Computed values

* polar o-phase (Pca21) HfO₂ (011) film with 8 layers of metal ions and vacuum on both sides, polar axis c, at -1.5% biaxial strain, bare, faces named by its polarization as cut: r²SCAN+rVV10 (remark: not checked against measurements; the film left that phase as it relaxed, and what it became depends on the search) mean cation q_Bader (cation layer 1 from the +P face) 2.60 e, mean cation q_Bader (cation layer 2 from the +P face) 2.63 e, mean cation q_Bader (cation layer 3 from the +P face) 2.64 e, mean cation q_Bader (cation layer 4 from the +P face) 2.64 e, mean cation q_Bader (cation layer 5 from the +P face) 2.64 e, mean cation q_Bader (cation layer 6 from the +P face) 2.64 e
* polar o-phase (Pca21) Hf₀.₅Zr₀.₅O₂ (111) film with 5 layers of metal ions and vacuum on both sides, polar axis c, Hf and Zr in alternate planes, with 1 × (O replaced by 2 F) on each face per 45 Å² cell: r²SCAN+rVV10 (remark: not checked against measurements) mean cation q_Bader (cation layer 1 from the +P face) 2.67 e, mean cation q_Bader (cation layer 2 from the +P face) 2.67 e, mean cation q_Bader (cation layer 3 from the +P face) 2.67 e, mean cation q_Bader (cation layer 4 from the +P face) 2.68 e, mean cation q_Bader (cation layer 5 from the +P face) 2.68 e